DFT results

At the ωB97X-D3(BJ) level, vapor-phase SiCl₂ insertion into a bond of CuCl producing Cu(SiCl₃) shows a Hirshfeld charge on the Cu in the product of 0.30 e and a Hirshfeld charge on the Si in the product of 0.11 e.
At the ωB97X-D3(BJ) level, the formation of CuH(CH₃)Cl from CuCl and CH₄ by gas-phase oxidative addition (remark: a species has a lower, rearranged form) shows a Hirshfeld charge on the Cu in the product of 0.44 e.